Computed values

LAK + Boltzmann transport with a constant mean free path run on LaB2C2 (P4/mbm, no. 127), cell and coordinates from the r²SCAN meta-GGA (remark: not checked against measurements) finished: transverse orbital magnetoresistance Δρ/ρ (averaged over three axes, with field times mean free path at 100 T nm) = 0.34 %, transverse orbital magnetoresistance Δρ/ρ (averaged over three axes, with field times mean free path at 1000 T nm) = 11 %, longitudinal orbital magnetoresistance Δρ/ρ (averaged over three axes, with field times mean free path at 100 T nm) = 0.10 %, longitudinal orbital magnetoresistance Δρ/ρ (averaged over three axes, with field times mean free path at 1000 T nm) = 3.6 %